interstitial H in a non-crystalline In-Ga-Zn mixed oxide (In:Ga:Zn = 1:1:4 by moles of metal) (averaged over 3 sites with In1Zn1 surroundings) was studied in DFT-HSE06 (remark: a learned potential made the glass; not checked against measurements; in r2SCAN it would probably ionise first at some sites), where its lowest single-hop barrier (charge -1, H moves among the metals) equals 0.91 eV.
Within transition-state theory on ωB97M-V//r2SCAN+rVV10, the reaction [CH2O3S]H* + RuO4 → [CH2O3S]ORuO2(OH)* at a full inhibitor layer of methanesulfonic acid (bound by MeSO3H + OH* → CH3SO3* + H2O; 3.4 per nm²), less one molecule per cell, on amorphous SiO2 film surface with an areal OH density of 4.1/nm² (lateral cell area 1.45 nm², under 10 Pa of gas) (remark: not checked against measurements; an unconfirmed saddle; one patch of a glass that a learned potential made; the slab has a lower form; with estimated vibrations) is found to have a Arrhenius activation energy of the reaction from the adsorbed state (250 °C) of 1.41 eV, a log10 of the rate constant of the reaction from the adsorbed state in s⁻¹ (250 °C) of -2.0, a log10 of the reverse rate constant in s⁻¹ (250 °C) of -15.5 and a log10 of the reaction probability per collision (250 °C) of -12.9.
Within harmonic free energies on rev-vdW-DF2, surface-bound CO on the mixed Hf/N-terminated (100) plane of HfN (cell cross-section 1.03 nm^2) (remark: not checked against measurements; rough, and ignores reactions) is found to have an equilibrium coverage (200 °C, under 10 Pa of CO) of 5.8 per nm², an equilibrium coverage (300 °C, under 10 Pa of CO) of 0.0 per nm² and an equilibrium coverage (400 °C, under 10 Pa of CO) of 0.0 per nm².
the reaction Al(CH3CH(CH2)CH3)2(N(CH3)2)* → Al(CH3CH(CH2)CH3)(N(CH3)2)* + CH3CH(CH2)CH3* on Al-terminated γ-TiAl(110) was studied in optB88-vdW//rev-vdW-DF2 (remark: the same calculation in rev-vdW-DF2 missed its lab check), where its activation barrier from the adsorbed reactant equals 0.11 eV and its energy of the transition state relative to the gas-phase reactant equals -1.85 eV.